We ran r2SCAN0 on cubic LiVRuSi (F4̄3m, No. 216) and found that its atomic volume is 12.1 Å3/atom.

When tetragonal HfVSi (P4/nmm, No. 129) is calculated with LAK, the atomic volume is 16.2 Å3/atom.

When rhombohedral Cd₇S₂SeTe₄ (R3m, No. 160) is calculated with r²SCAN, the atomic volume is 25.1 Å3/atom.

We ran SevenNet-l3i5 (machine-learned potential) on hexagonal AgCuFe₂O₄ (P6̄m2, No. 187) and found that its atomic volume is 12.4 Å3/atom.